Computed values

Compound & Symmetry & Case & Functional & Remark & Result \\
\hline
trigonal Hg$_{5}$ZnSe$_{2}$Te$_{4}$ & No. 156 & - & HSE06 hybrid DFT & doubtful: it includes the strain energy of another functional's geometry & E$_{form}$ -0.33 eV per atom \\
YPdHgGe2 & I-4m2 & - & DFT (PBEsol) & - & E$_{form}$ -0.53 eV per atom \\
trigonal NbTiN & No. 157 & on the lattice of NbVN & r2SCAN meta-GGA & doubtful & resistivity ρ at 300 K 52.7 μΩ·cm \\
Ga4GeBi2Se & I-42m & - & SevenNet-0 (machine-learned potential) & - & frequency of the lowest Γ-point optical mode (negative values denote imaginary frequencies) 48.26 cm-1 \\
tetragonal MnFe$_{2}$Co$_{3}$ & No. 123 & - & PET-OMat-S (machine-learned potential) & - & frequency of the lowest Γ-point optical mode (negative values denote imaginary frequencies) 141.5 cm-1 \\
orthorhombic Ti$_{2}$VMoN$_{2}$ & No. 44 & - & r²SCAN+D3(BJ)+SOC & - & density of states within about 0.2 eV of the Fermi energy 0.634 states/eV per atom \\
orthorhombic Mg$_{2}$Zn$_{2}$STe$_{3}$ & No. 25 & +3% uniaxial strain along [100] & DFT (PBEsol) & doubtful & mean clamped-ion dielectric constant 6.905; orientationally averaged refractive index in the long-wavelength limit 2.628 \\
monoclinic CsKTl$_{2}$O$_{2}$ & No. 8 & - & r²SCAN+D3(BJ) & - & E$_{form}$ -1.11 eV per atom \\
Pt2InGa & P4/mmm & - & r²SCAN+SOC & doubtful & average Fermi velocity 7.254 10⁵ m/s \\
CsAcF4 & P4/mmm & - & r2SCAN meta-GGA & - & lattice constant a 4.254 Å; c-axis length 6.998 Å; ρ$_{calc}$ 5.716 g/cm^3; mean nearest-neighbor separation 2.610 Å; distance from fluorine to the closest atom in its first coordination shell 2.530 Å; distance from F to its farthest first-shell neighbor 3.010 Å \\
Al3GaC2O2 & Fmm2 & - & DFT (PBEsol) & without LO-TO splitting & ω$_{max}$(Γ) 802 cm-1 \\
monoclinic ZrRh$_{5}$ & No. 10 & - & DFT (PBEsol) & - & average volume per atom 14.5 A^3/atom \\